Simulation summary

formula, symmetry, method, HSE06-calculated overall uniaxial share of spin polarisation at the conduction band edge [%], valence-band-edge valley splitting calculated with HSE06 [meV], direct–fundamental bandgap difference ΔE_g in HSE06 with SOC [eV]
monoclinic Cs2LiNbSe4 (cesium lithium niobium selenide), No. 5, HSE06 with spin-orbit coupling, 56, 8, 0.01